First-principles data

[PET-OMat-S (machine-learned potential)] In2B3N3P2 (I-4m2) (remark: without LO-TO splitting): top zone-centre optical mode = 964 cm^-1
[MACE-MPA-0+D3(BJ) (machine-learned potential)] ZnIn2GeO6 (R3) (remark: without LO-TO splitting): top zone-centre optical mode = 618 cm^-1